Simulation summary

BEEF-vdW predicts that Li₂ReBr₆ in R-3, rhombohedral (remark: not the ground state) has a formation energy of -1.0 eV per atom.